DFT results

cubic TcPdAs$_6$ in Pn$\bar{3}$ by r2SCAN, quasi-harmonic to first order -> direction-averaged linear expansion coefficient α$_L$(300 K) computed with the r2SCAN functional 7.8 ppm/K, r²SCAN mean coefficient of linear thermal expansion (CLTE) between 300 and 1000 K 8.4 ppm/K, thermodynamic Gruneisen parameter γ$_{th}$ at T = 300 K from the r2SCAN meta-GGA 1.35, (∂P/∂T)_V at 300 K (r2SCAN) 2.67 MPa/K
Ba6Sn2NH in Fm-3m, (331) surface by r2SCAN meta-GGA (remark: perhaps lowered by a distortion) -> surface formation energy 0.6 J m-2
tetragonal AuAlSiTe$_4$ in I$\bar{4}$ by HSE06+D3 -> calculated bandgap energy 1.2 eV
MgAl2SiP4 in I-4 by r2SCAN meta-GGA -> total magnetic moment per atom 0.0 Bohr magnetons per atom
rhombohedral NdOs$_3$IrSb$_{12}$ (02$\bar{2}$1) in R$\bar{3}$ by r2SCAN meta-GGA -> vacuum work function 4.5 eV
rhombohedral Cs$_6$HgTl$_6$Ge$_6$ in R$\bar{3}$ by DFT (PBEsol) -> calculated direct band gap 0.86 eV, calculated band gap including spin-orbit coupling 0.62 eV
monoclinic ScZr$_4$Os$_5$ (310) in C2/m by r2SCAN meta-GGA -> vacuum work function 3.9 eV
trigonal Re$_4$Pt$_3$ in P$\bar{3}$m1 by r2SCAN meta-GGA -> elastic shear modulus 149 GPa, Young's modulus (Y) 391 GPa
rhombohedral RhIrSe$_3$ in R32 by r2SCAN+rVV10 -> density 9.37 g/cm^3, E$_{compound}$ − E$_{competing}$ phases 32 meV per atom, E$_{coh}$ 4.72 eV atom⁻¹
PbTe2 in Pa-3 by r2SCAN meta-GGA -> elastic shear modulus 7 GPa, Young's modulus (Y) 21 GPa
hexagonal LuPO$_4$ in P6$_2$22 by G0W0 from r2SCAN (with r2SCAN's spin-orbit coupling added) -> calculated minimum direct band gap (G0W0+SOC) 8.44 eV, calculated difference between the direct and fundamental band gaps (G0W0+SOC) 0.00 eV
orthorhombic HgS in Pnma, temperature: 300 by r2SCAN+rVV10 -> κ$_L$ along c at 300 K (r2SCAN-BTE) 0.92 W m⁻¹ K⁻¹
KTiOF3 in Ama2 by r2SCANh, of the electrons alone, at long wavelengths -> birefringence δ 0.200, n 1.564
CaLa3In2 in P4/mmm, (111) surface by DFT (PBEsol) -> surface formation energy 0.8 J m-2
tetragonal Sc$_2$Pd$_4$PbGe in P4/mmm by r2SCAN meta-GGA -> K$_0$ 130 GPa
orthorhombic MoAlP in Fdd2 by r2SCAN meta-GGA -> density 6.22 g/cm^3, E$_{compound}$ − E$_{competing}$ phases 194 meV per atom, E$_{coh}$ 4.61 eV atom⁻¹, total density of states (TDOS) at E$_F$ 0.23 per eV per atom
CsGa5Te8 in I-4m2, temperature: 600, bands: hse06, carriers: holes, doping: 19 by AMSET without the carriers' screening of phonons (r2SCAN's bands fitted to HSE06's, with spin-orbit coupling) -> AMSET thermopower at 600 K for 10¹⁹ cm⁻³ hole doping 447 μV/K, maximum p-type power factor at 600 K from AMSET 8.6 μW/(cm K²), maximum p-type power factor along the best axis at 600 K from AMSET 8.9 μW/(cm K²), AMSET peak σS² along the most favorable axis divided by σS² along the least favorable axis at equal p-type doping and 600 K 1.1, peak p-type ZT at 600 K with an assumed lattice thermal conductivity 0.38
orthorhombic ZnInSbTe in Pca2$_1$ by HSE06 hybrid DFT -> calculated direct band gap 1.14 eV
hexagonal Ba$_3$Zn$_2$Ga$_4$ in P$\bar{6}$2m by r2SCAN meta-GGA -> K$_0$ 39 GPa
orthorhombic SrPoO$_3$ in Imma by vdW-DF-cx -> density 7.17 g/cm^3, E$_{compound}$ − E$_{competing}$ phases 27 meV per atom
rhombohedral ZrSnO$_3$ in R$\bar{3}$ by HSE06+D3 -> heat of formation -2.5 eV atom⁻¹
trigonal ZrNb$_2$C$_3$ (01$\bar{1}$2) in P$\bar{3}$m1 by r2SCAN meta-GGA -> surface formation energy 1.6 J m-2
TiO$_2$(B) in C2/m, temperature: 300 by r2SCAN meta-GGA -> largest principal value of the r2SCAN BTE lattice thermal conductivity tensor at 300 K 10.74 W m⁻¹ K⁻¹, isotopically pure average lattice thermal conductivity at 300 K (r2SCAN, BTE) 8.61 W m⁻¹ K⁻¹, four-phonon contribution to the total scattering rate of heat-carrying phonons at 300 K (BTE, r2SCAN) 8.3 %, Λ$_{50}$ at 300 K (phonon BTE, r2SCAN) 46.6 nm, a-axis lattice thermal conductivity at 300 K (r2SCAN, phonon BTE) 7.78 W m⁻¹ K⁻¹, phonon thermal conductivity along b at 300 K from r²SCAN Boltzmann transport calculations 10.74 W m⁻¹ K⁻¹; vs lab value: TiO2 (tetragonal): thermal conductivity = 8.4 W/(m K) (single crystal, in the basal plane, 298 K)
trigonal Sc$_4$Zr$_3$Ge$_2$N$_{10}$ in P$\bar{3}$m1 by r2SCAN meta-GGA -> density 5.46 g/cm^3, E$_{compound}$ − E$_{competing}$ phases 51 meV per atom, E$_{coh}$ 6.25 eV atom⁻¹, total density of states (TDOS) at E$_F$ 0.14 per eV per atom